Task: estimate the DFT-PBE result for In2WO6 in P42/mnm (+2% biaxial strain in the (001) plane, other dimensions held).
Answer: mean nearest-neighbor separation 2.006 Å, shortest W nearest-neighbour distance 1.937 Å and maximum first-shell bond length around tungsten 1.980 Å

Q: What does DFT-PBE give for SbAuNiSn in P3m1, trigonal (remark: without LO-TO splitting)?
A: The maximum zone-center phonon frequency (no LO-TO splitting) is 196 1/cm.

Task: estimate the PET-OMAD-S+D3(BJ) (machine-learned potential) result for CuAu-type InGaP2.
Answer: volume per atom 22 A^3/atom

Q: What does DFT-PBEsol give for BaMgSe2 in R-3m?
A: The lowest optical phonon frequency at Γ (imaginary shown as negative) is 94.51 1/cm.

Q: What does PET-MAD-S 1.6 (machine-learned potential) give for MgZn3O4 in P3m1, trigonal (+1.5% isotropic strain within the (0001) plane)?
A: The volume per atom is 12 A^3/atom.

Q: What does r²SCAN+rVV10 give for TiInO3 in R3c, rhombohedral?
A: The DOS near EF (about ±0.2 eV) is 0.583 states/eV per atom.

Task: estimate the PET-OMat-S (machine-learned potential) result for Sn3Se2Te in P-3m1, trigonal.
Answer: elastic stiffness c44 39.16 GPa, Poisson's ratio from the Hill-averaged bulk and shear moduli 0.278, longitudinal wave speed cL in a polycrystal 3.520 km s⁻¹, polycrystalline shear wave velocity 1.952 km s⁻¹ and elastic Debye temperature θD 209.8 K

Experimentally, SrZrO3 (Pm-3m) has a = 4.154 Å (cubic perovskite, high-temperature phase, stable above 1360 K) and a density of 5.48 g/cm³ (cubic perovskite, pycnometry).
Q: What does DFT-r2SCAN give for cubic perovskite SrZrO3?
A: The a-axis lattice constant is 4.151 Å, the density is 5.268 g/cm³ and the mean nearest-neighbor separation is 2.247 Å.

Q: What does DFT-PBEsol give for MoNb4N5 in Immm (on the lattice of ZrNb4N5)?
A: The DOS near EF (about ±0.2 eV) is 0.495 states/eV per atom.

Task: estimate the PET-OMat-S (machine-learned potential) result for K2PtSeS in Pmmm, orthorhombic.
Answer: volume per atom 27 A^3/atom

Q: What does SCAN give for Ba3HfTi2O9 in Amm2 (+1.2% uniaxial strain along [001])?
A: The calculated direct band gap is 3.378 eV.

Q: What does DFT (LDA) give for PbCdSeTe in P3m1, trigonal?
A: The a-axis lattice constant is 4.300 Å, the c is 8.530 Å, the density is 6.396 g/cm³ and the mean nearest-neighbor separation is 2.766 Å.